Simulation summary

## triclinic As₈GeMg₄Sn₃ [P1]
DFT-HSE06 results
calculated band-gap energy: 1.40 eV

## triclinic C₁₀H₁₂N₂O₄ [P-1]
HSE06+D3(BJ) results
calculated band-gap energy: 5.18 eV

## orthorhombic Ba₂O₅Sc₂ [Pbam], at a pressure of 6 GPa
DFT-HSE06 results
calculated band-gap energy: 4.28 eV

## orthorhombic N₄SnTiV [Cmc2₁]
DFT-HSE06 results
calculated band-gap energy: 0.00 eV

## tetragonal LiNa₂Se₄V [I-42m]
PBEsol+DMFT results
calculated band-gap energy: 0.90 eV

## hexagonal MnNb₃Si₂Sn₂ [P-6m2]
DFT-HSE06 results
calculated band-gap energy: 0.00 eV

## Cd6Au [R-3], on the lattice of Cd6Cu
HSE12s results
calculated band-gap energy: 0.00 eV

## Ag2I4BrCl [Pm]
DSH results
calculated band-gap energy: 2.80 eV

## monoclinic C₆H₆S₆ [P2₁/c], at a pressure of 3 GPa
DFT (LDA) results
calculated band-gap energy: 2.10 eV

## tetragonal BeS₃Se₂Zn₄ [I-4m2]
DFT-HSE06 results
calculated band-gap energy: 3.37 eV

## ZrV2S [Cmcm]
DFT-HSE06 results
calculated band-gap energy: 0.00 eV

## monoclinic CdGeNa₂Se₃Te [Cm], lattice fixed to that of Ag₂CdGeSe₃Te
evGW0@PBEsol results
calculated band-gap energy: 2.06 eV